crystal, space group, case, method, remark, result
Ca2Cu3ZnGa4, P-4m2, "neutral gallium-on-copper antisite defect (5-fold site), relative to the pure elements, supercell of 30 atoms", GGA-PBEsol, -, defect formation energy -0.3 eV
Rh5Ge2Si, Pbam, "(100) face, 5.4 Å slab", GGA-PBEsol, -, calculated band-gap energy 0.0 eV
Mg2Cd4S5Se, Cm, "Al substituting for Cd (site 2 of 4), 1 in 12", MACE-MPA-0 (machine-learned potential), -, substitutional energy -0.5 eV
Ga4VO8, C2/m, "cobalt incorporated on the gallium sublattice (4-fold site), 1 out of 8", GGA-PBEsol, "doubtful: the moment doesn't fit the electron count, so bands are partly filled on this k-mesh", calculated largest spacing between adjacent energy levels near the Fermi level 0.600 eV; calculated E_gap (HOMO-LUMO) 0.000 eV